Simulation summary

| crystal | method | shortest bond from adsorbate Si to surface Pt [Å] | C-H bond length within the adsorbate [Å] | C-Si bond length within the adsorbate [Å] | Si-F bond length within the adsorbate [Å] |
|---|---|---|---|---|---|
| SiF2CH3 adsorbed on Pt(111) | rev-vdW-DF2 | 2.31 | 1.10 | 1.86 | 1.61 |